* CePtSi in I41md, (100) facet, 10.2 Å thick film: PBEsol density of electronic states g(E) within roughly 0.2 eV on either side of the Fermi level 2.412 states/eV per atom